MoTiN₂ (space group P3̄m1), +1% equibiaxial strain in (0001) by DFT (LDA) -> atomic volume 10 Å³/atom